Calculated properties

According to mBEEF, TaMoN$_{2}$ (P$\bar{3}$m1, no. 164) (remark: doubtful: it includes the strain energy of another functional's geometry) has a formation energy per atom of -0.6 eV/atom. At the WC level, V$_{2}$MoO$_{6}$ (P4$_{2}$/mnm, no. 136) shows a calculated energy band gap of 0.0 eV.